Computed values

La2Hf2O7(110) [Fd-3m] on BaSrTi2O6(100) [I4mm] [perovskite (110)] | r²SCAN+rVV10 with HSE06 band edges | valence offset (film less substrate): 0.130 eV | conduction offset (film less substrate): 2.73 eV
LiCl(100) [Fm-3m] on MoTe2(0001) [P63/mmc] | r²SCAN+rVV10 with HSE06 band edges | valence offset (film less substrate): -2.64 eV | conduction offset (film less substrate): 4.04 eV